When Ba on Al's site in α-Al2O3 (space group R-3c) (charge -1, Ba relaxed off the site) is calculated with HSE06 (partly with r2SCAN force constants) + T-matrix (remark: not checked against measurements; the defect's scattering is probably a little low; a weak resonance can come from the cell's size), the phonon-scattering resonance frequency f$_{res}$ is 3.8 THz.
We ran DLPNO-CCSD(T)/CBS//B3LYP-D4 plus ωB97M-V/SMD solvation on hydrolysis of the In–P bond in the InP cluster model In(OH)$_{2}$(H$_{2}$O)-PH$_{2}$ by H2O in aqueous solution (pure-water hydrolysis, 3 explicit water molecules added) (remark: this method missed its lab check; no saddle was found, so a constrained structure stands in for it; includes the metal's uptake of water; the metal may hold too few waters) and found that its free energy of the second transition state (In–P bond breaking) relative to the isolated reactants at 25 °C is 99.9 kJ/mol.
We ran ωB97X-D3(BJ) on gaseous Mo(C4H6)(CO)4⁻ (doublet, rearranged, anion of: (butadiene)tetracarbonylmolybdenum) and found that its minimum Mo-C distance is 1.941 Å.
When a C atom (bonded to O and 2 C, and to Ir of the surface; C-O 1.40 Å, C-C 1.49 to 1.51 Å, C-surface Ir 2.18 Å) of intact adsorbed acetylacetone (enol) on clean (111) surface of iridium (surface coverage 0.98 nm⁻²) is calculated with PBEsol ΔSCF on r2SCAN+rVV10 geometries (remark: its lab check passed, but had no case like this), the Fermi-referenced C 1s XPS binding energy calibrated to a single measured peak is 285.30 eV.